First-principles data

crystal  space group  system  functional  net moment [μB/atom]
Mn2Au10AlIn  I4/mmm, #139  spins alternating (101) planes  PBEsol  0.00
Ag4Fe2Sn2Se7S  Pm, #6  at 2 GPa  LDA  0.00